Calculated properties

compound	symmetry	system	functional	remark	result
bixbyite indium oxide	-	carbon incorporated on the oxygen sublattice, spin-polarized, total moment 0 μB at charge state +6 and 1 μB at charge state +5	r2SCAN meta-GGA	it has rearranged away from the named sites; one charge is never the lowest (negative U); an unsure charge correction	configuration coordinate displacement ΔQ for the +6/+5 transition 2.31 amu^½ Å; largest shift in atomic position between the relaxed +6 and +5 charge states 0.12 angstrom
4H-SiC	P63mc	Zn on Si's site, on the hexagonal site of Si, net spin 1 μB at charge -1 and 0 μB at charge -2	HSE06 hybrid DFT	-	configuration coordinate displacement ΔQ for the -1/-2 transition 1.00 amu^½ Å; largest shift in atomic position between the relaxed -1 and -2 charge states 0.09 angstrom
monoclinic HfO2	P21/c	F on O's site next to Ti on Hf's site, on the O site with 3 Hf neighbours at a mean 2.08 Å, net spin 0 μB at charge +1 and 1 μB at charge 0, in a metastable form at charge 0	HSE06 hybrid DFT	-	configuration coordinate displacement ΔQ for the +1/0 transition 1.79 amu^½ Å; largest shift in atomic position between the relaxed +1 and 0 charge states 0.13 angstrom
H_i defect near the interface of the h-BN/monolayer MoS₂ heterostack	-	0.5 Å into the h-BN from interface 1, bonded to 1 N at charge +1, bonded to 1 S at charge -1	HSE06+D3(BJ)	one site in one model; includes a wider rearrangement of the stack; not converged with the cell's size; this method missed its lab check; includes rebonding	configuration coordinate displacement ΔQ for the +1/-1 transition 5.8 amu^½ Å
C	Fd-3m	Zn on C's site, net spin 1 μB at charge -1 and 0 μB at charge -2	r2SCAN meta-GGA	-	configuration coordinate displacement ΔQ for the -1/-2 transition 0.58 amu^½ Å; largest shift in atomic position between the relaxed -1 and -2 charge states 0.06 angstrom
α-alumina	-	hydrogen–carbon complex (Hᵢ–C_O), spin-polarized, total moment 1 μB at charge state 0 and 0 μB at charge state -1	HSE06 hybrid DFT	-	configuration coordinate displacement ΔQ for the 0/-1 transition 1.58 amu^½ Å; largest shift in atomic position between the relaxed 0 and -1 charge states 0.56 angstrom
wurtzite GaN	P63mc	Li on Ga's site next to Zn on Ga's site, net spin 1 μB at charge 0 and 2 μB at charge -1, in a metastable form at charge -1	HISS	-	configuration coordinate displacement ΔQ for the 0/-1 transition 3.20 amu^½ Å; largest shift in atomic position between the relaxed 0 and -1 charge states 0.32 angstrom
c-silicon	-	platinum interstitial defect, spin-polarized, total moment 1 μB at charge state +1 and 0 μB at charge state 0	r2SCAN meta-GGA	one charge would lose its carrier to a band; depends on the cell's size	configuration coordinate displacement ΔQ for the +1/0 transition 0.62 amu^½ Å; largest shift in atomic position between the relaxed +1 and 0 charge states 0.04 angstrom
interstitial hydrogen close to the interface between Al₂SiO₅ and GaN(0001)	-	depth 2.8 Å in amorphous Al₂SiO₅ from interface 2 (N-polar (000-1) GaN/a-Al₂SiO₅), q = +1: bonded to 1 O, q = -1: bonded to 1 Al	HSE06 hybrid DFT	one site in one model; a metastable level; not converged with the cell's size; this method missed its lab check; includes rebonding	configuration coordinate displacement ΔQ for the 0/-1 transition 13.9 amu^½ Å
IGZO	P2/m, monoclinic	hydrogen–vacancy complex (Hᵢ–V_In), ordered cation arrangement, at the In site with 6 O nearest neighbours, mean distance 2.19 Å, net magnetization 1 μB in charge state -1 and 0 μB in charge state -2	r2SCAN meta-GGA	-	configuration coordinate displacement ΔQ for the -1/-2 transition 1.54 amu^½ Å; largest shift in atomic position between the relaxed -1 and -2 charge states 0.09 angstrom
baddeleyite (zirconia)	-	scandium incorporated on the zirconium sublattice, μ_tot(q = +1) = 2 μB, μ_tot(q = 0) = 1 μB, q = 0 in a metastable atomic configuration	HSE06 hybrid DFT	the same atoms are lower as another defect	configuration coordinate displacement ΔQ for the +1/0 transition 2.70 amu^½ Å; largest shift in atomic position between the relaxed +1 and 0 charge states 0.22 angstrom
α-quartz silica	P3₂21, trigonal	fluorine–carbon complex (F_O–C_O), spin-polarized, total moment 1 μB at charge state 0 and 0 μB at charge state -1	HISS	-	configuration coordinate displacement ΔQ for the 0/-1 transition 1.61 amu^½ Å; largest shift in atomic position between the relaxed 0 and -1 charge states 0.10 angstrom
zinc-blende cadmium telluride	-	vacancy on the cadmium sublattice, spin-polarized, total moment 0 μB at charge state 0 and 1 μB at charge state -1	r2SCAN meta-GGA	the spin is unsure; one charge is never the lowest (negative U)	configuration coordinate displacement ΔQ for the 0/-1 transition 18.66 amu^½ Å; largest shift in atomic position between the relaxed 0 and -1 charge states 0.77 angstrom
beta-Si3N4	P63/m	interstitial Ta, net spin 1 μB at charge 0 and 0 μB at charge -1, in a metastable form at charge -1	HSE06 hybrid DFT	one charge is never the lowest (negative U)	configuration coordinate displacement ΔQ for the 0/-1 transition 0.76 amu^½ Å; largest shift in atomic position between the relaxed 0 and -1 charge states 0.05 angstrom
Zn on Al's site near the interface of amorphous Al2O3 on amorphous InGaZnO4	-	0.0 Å into the amorphous InGaZnO4 from interface 1, at a site bonded to 5 O	HSE06 hybrid DFT	one site in one model; a metastable level; the glass itself may hold the carrier; involves a charge at which the stack's own anions bond to each other; this method missed its lab check; includes rebonding	configuration coordinate displacement ΔQ for the +1/0 transition 13.8 amu^½ Å